rMS-RPBEl gives trigonal intermetallic Sc6Ag5AuAl6 (P3) (remark: doubtful: it includes the strain energy of another functional's geometry) a mixing energy relative to ScAuAl and ScAgAl in the P-62c structure of -1.154 meV atom⁻¹.
rMS-RPBEl predicts that trigonal intermetallic Sc3AgAu2Al3 (P31c) (remark: doubtful: it includes the strain energy of another functional's geometry) has a mixing energy relative to ScAuAl and ScAgAl in the P-62c structure of 5.469 meV atom⁻¹.